Calculated properties

[RPBE at r2SCAN's lattice] 4H-SiC (P63mc), S on C's site next to Ti on Si's site, 4H polytype, charge +1, Cs but nearly C3v symmetry, atom: the defect's S, with 3 Si and 1 Ti as neighbours: Einstein frequency along the stiffest axis (all other atoms fixed) = 398 1/cm
[HSE06 on r2SCAN geometries] amorphous In-Zn-O with In:Zn = 1:5, O atom (neighbours Zn at 1.90 Å (which has 3 O), Zn at 1.94 Å (4 O), Zn at 1.98 Å (4 O), Zn at 2.03 Å (4 O); 3.02 Å from the defect) at an O vacancy (charge 0; the missing O was bonded to 1 In and 3 Zn; nearest metals In at 2.1 Å, Zn at 2.2 Å, Zn at 2.5 Å, Zn at 2.7 Å and Zn at 3.1 Å) (remark: such values missed their lab check; a learned potential made the glass; it may ionize in a larger cell): ¹⁷O quadrupolar coupling constant C_Q = 3.41 MHz, EFG asymmetry parameter η = 0.53